First-principles data

GGA-PBEsol predicts that FeCoAs (P31m) has a density of states N(E) averaged over approximately EF ± 0.4 eV of 0.818 states/eV per atom, a DOS spin polarization near EF of -59.81 % and a largest local magnetic moment (spin contribution) of 1.985 μ_B. DFT-LDA predicts that Co₃NiSi₈ (C2/m) has a density of states N(E) averaged over approximately EF ± 0.4 eV of 0.281 states/eV per atom. optB88-vdW gives Ge substituting for Se (site 2 of 2) in NbSe2 (P63/mmc) (1 in 32) a density of states N(E) averaged over approximately EF ± 0.4 eV of 0.629 states/eV per atom. GGA-PBEsol gives the point defect Mg_Co (q = 0) in MgCoNi₂C (P4/mmm) (30 atoms/cell) a density of states N(E) averaged over approximately EF ± 0.4 eV of 0.632 states/eV per atom. BEEF-vdW gives TaRuSi (Pnma) a density of states N(E) averaged over approximately EF ± 0.4 eV of 0.609 states/eV per atom. EV93 gives Al substituting for Ni in Mn5Ni (P-62m) (25% Al) a density of states N(E) averaged over approximately EF ± 0.4 eV of 1.235 states/eV per atom. HSE gives ordered Sn₀.₁₂₅Ge₀.₂₅Si₀.₆₂₅ (P3m1) a density of states N(E) averaged over approximately EF ± 0.4 eV of 0.066 states/eV per atom. vdW-DF-C09 gives the point defect Laᵢ (q = 0) in La₂AgIr₃Ge₄ (C222) (30 atoms/cell) a density of states N(E) averaged over approximately EF ± 0.4 eV of 0.546 states/eV per atom. GGA-PBEsol predicts that Fe2Co3Ga (P-3m1) has a density of states N(E) averaged over approximately EF ± 0.4 eV of 0.619 states/eV per atom, a DOS spin polarization near EF of -37.51 %, a modulus of rigidity (Hill average) of 103.3 GPa, a Young's modulus E in the Hill approximation of 267.0 GPa, a c11 of 382.7 GPa and a c12 of 142.5 GPa. optB88-vdW gives La₂CoGe₂ (C2/m) a density of states N(E) averaged over approximately EF ± 0.4 eV of 0.843 states/eV per atom. GGA-PBEsol predicts that the point defect V_Ga (q = 0) (next to 1 Ga and 1 Pd) in Sr₃PdGa₃ (P-1) (28 atoms/cell) has a density of states N(E) averaged over approximately EF ± 0.4 eV of 0.719 states/eV per atom. GGA-PBEsol gives the point defect V_Cu (q = 0) in Au₂CuZn₄ (R-3m) (28 atoms/cell) (remark: doubtful) a density of states N(E) averaged over approximately EF ± 0.4 eV of 0.258 states/eV per atom. DFT-LDA predicts that As₂Te₅ (C2/m) has a density of states N(E) averaged over approximately EF ± 0.4 eV of 0.248 states/eV per atom. rMS-RPBEl predicts that PtPd₃Al₃Si (R3) has a density of states N(E) averaged over approximately EF ± 0.4 eV of 0.258 states/eV per atom. DFT-LDA predicts that a neutral Pd vacancy (next to 4 Nb and 8 Pd) in NbPd6Cu (P4/mmm) (32-atom cell) has a density of states N(E) averaged over approximately EF ± 0.4 eV of 0.740 states/eV per atom. optB88-vdW predicts that Hf₄C₃O (Cmmm) has a density of states N(E) averaged over approximately EF ± 0.4 eV of 0.227 states/eV per atom.